1. cesium palladium fluoride Cs$_{2}$PdF$_{4}$ (P4/mmm): DFT (r2SCAN) E_above_hull 0.0 meV/atom, cohesive energy 3.67 eV/atom, calculated density 4.33 g/cm^3